Computed values

[MACE-MPA-0+D3(BJ) (machine-learned potential)] Hf2Zr2Se7Te in #6, +1.5% uniaxial strain along [100], other dimensions held: E(ε) − E(0) = 1.803 meV per atom, uniaxial stress (tension positive) = 1.511 GPa
[PET-OMAD-S (machine-learned potential)] Cs-In compound CsIn3 in #119, -1.5% uniaxial strain along [001]: E(ε) − E(0) = 1.011 meV per atom, uniaxial stress (tension positive) = -0.628 GPa
[PET-OMAD-S (machine-learned potential)] potassium sodium strontium chloride (KNaSr2Cl6) in #146, -2.4% biaxial strain in the (10-10) plane: E(ε) − E(0) = 2.777 meV per atom, avg. in-plane stress (+ = tension) = -0.611 GPa
[PET-OMat-S+D3(BJ) (machine-learned potential)] β-HgS in #216, -3.6% uniaxial strain along [111], other dimensions held: E(ε) − E(0) = 9.375 meV per atom, uniaxial stress (tension positive) = -3.238 GPa